First-principles data

Within HISS, H_O in a-InSbO (In:Sb = 5:1) (remark: a learned potential made the glass; not checked against measurements; leaves out levels buried in the valence band; some of its traps are shallow in r2SCAN, and may ionise in a larger cell) is found to have a standard deviation over sites of the occupied Kohn-Sham defect level, charge -1 of 0.33 eV.
Within HISS, V_O in amorphous In-La-O (In:La = 5:1 at. ratio) (remark: a learned potential made the glass; leaves out levels buried in the valence band; some of its traps are shallow in r2SCAN, and may ionise in a larger cell) is found to have a standard deviation over sites of the occupied Kohn-Sham defect level, charge 0 of 0.49 eV.
Within DFT-HSE06, H interstitial in amorphous In-Si-O (In:Si = 14:1) (remark: a learned potential made the glass; not checked against measurements; leaves out levels buried in the valence band; some of its traps are shallow in r2SCAN, and may ionise in a larger cell) is found to have a SD of the filled KS defect eigenvalue over sites, q = -1, OH plus trapped electron pair of 0.37 eV.